DFT results

ZrGeO4 [I41/a], -1.6% biaxial strain in the (100) plane
functional: HSE
lattice constant c: 10.38 Å
density: 6.188 g/cm³
mean distance to the nearest neighbour: 1.824 Å
shortest distance from O to its first shell of neighbours: 1.759 Å
longest distance from O to its first shell of neighbours: 1.765 Å
strain normal to the (100) plane: 1.251 %
experiment: unstrained ZrGeO4 (I41/a): a = 4.866, c = 10.55 Å (X-ray diffraction)

alpha-GeTe [#160], biaxial ε$_{∥}$ = -0.8%, (10-10) plane
functional: r²SCAN
lattice constant c: 10.93 Å
density: 6.029 g/cm³
mean distance to the nearest neighbour: 2.806 Å
shortest distance from Ge to its first shell of neighbours: 2.806 Å
longest distance from Ge to its first shell of neighbours: 3.271 Å
experiment: unstrained GeTe (rhombohedral, R3m): a = 4.17, c = 10.71 Å, density 6.19 g/cm³

orthorhombic TeO$_{2}$ [#43]
functional: GGA-PBEsol
lattice constant c: 4.564 Å
density: 5.736 g/cm³
experiment: TeO2 (α, P41212): density 6.02 g/cm³

stannite Cu$_{2}$ZnGeSe$_{4}$ [#121], -1.2% uniaxial strain parallel to [100]
functional: r²SCAN
lattice constant c: 11.24 Å
density: 5.557 g/cm³
mean distance to the nearest neighbour: 2.403 Å
shortest distance from Se to its first shell of neighbours: 2.390 Å
longest distance from Se to its first shell of neighbours: 2.473 Å
mean transverse strain: 0.450 %
experiment: unstrained Cu2ZnGeSe4 (stannite, I-42m): a = 5.61, c = 11.047 Å (300 K); unstrained Cu2ZnGeSe4 (tetragonal stannite, I-42m): density 5.54 g/cm³ (calculated from X-ray cell)

orthorhombic AuPt [#59]
functional: r²SCAN
remark: doubtful: two programs disagree under PBEsol
lattice constant c: 5.872 Å

Ga2S2Te [I41md], -1.5% uniaxial strain along [100]
functional: r²SCAN
lattice constant c: 10.26 Å
density: 4.261 g/cm³
mean distance to the nearest neighbour: 2.348 Å
shortest distance from Te to its first shell of neighbours: 2.551 Å
longest distance from Te to its first shell of neighbours: 2.562 Å
mean transverse strain: 0.277 %

CuAgCoBr4 [I-4], +1.5% uniaxial strain along [110]
functional: HSE
lattice constant c: 10.95 Å
density: 4.403 g/cm³
mean distance to the nearest neighbour: 2.480 Å
shortest distance from Ag to its first shell of neighbours: 2.728 Å
longest distance from Ag to its first shell of neighbours: 2.728 Å

tetragonal Pb$_{2}$Fe$_{2}$OS$_{2}$F$_{2}$ [#139], at a pressure of 6 GPa
functional: r²SCAN
lattice constant c: 17.94 Å
density: 7.680 g/cm³
mean distance to the nearest neighbour: 2.329 Å

KLiIn2Se4 [I-4]
functional: r²SCAN
remark: doubtful: two programs disagree under PBEsol
lattice constant c: 9.772 Å

orthorhombic La$_{2}$S$_{2}$BrI [#25]
functional: HSE06+D3
remark: doubtful: two programs disagree under rVV10
lattice constant c: 8.997 Å

tetragonal FrInO$_{2}$ [#122], -1% uniaxial strain parallel to [100]
functional: r²SCAN
lattice constant c: 8.644 Å
density: 7.023 g/cm³
mean distance to the nearest neighbour: 2.320 Å
shortest distance from O to its first shell of neighbours: 2.058 Å
longest distance from O to its first shell of neighbours: 2.061 Å
mean transverse strain: 0.427 %

tetragonal SnGeO$_{2}$ [#129], +2% uniaxial strain parallel to [100]
functional: r²SCAN+rVV10
lattice constant c: 9.104 Å
density: 6.020 g/cm³
mean distance to the nearest neighbour: 2.122 Å
shortest distance from Sn to its first shell of neighbours: 2.180 Å
longest distance from Sn to its first shell of neighbours: 2.199 Å
mean transverse strain: -0.897 %

RbReCl6 [R-3], -1% biaxial strain in the (10-10) plane
functional: r²SCAN
lattice constant c: 8.502 Å
density: 3.751 g/cm³
mean distance to the nearest neighbour: 2.461 Å
shortest distance from Rb to its first shell of neighbours: 3.462 Å
longest distance from Rb to its first shell of neighbours: 3.690 Å
strain normal to the (10-10) plane: 0.989 %

tetragonal BaRh$_{2}$GaAs [#107], biaxial ε$_{∥}$ = -0.5%, (100) plane
functional: r²SCAN
lattice constant c: 12.04 Å
density: 7.634 g/cm³
mean distance to the nearest neighbour: 2.625 Å
shortest distance from Rh to its first shell of neighbours: 2.417 Å
longest distance from Rh to its first shell of neighbours: 2.458 Å
strain normal to the (100) plane: 0.351 %

rhombohedral RbIO$_{3}$ [#161]
functional: r²SCAN
remark: doubtful: a label or description may not fit the structure that was computed
lattice constant c: 15.82 Å

tetragonal La$_{5}$YAu$_{4}$Li$_{2}$ [#107]
functional: r²SCAN
remark: doubtful: two programs disagree under PBEsol
lattice constant c: 22.52 Å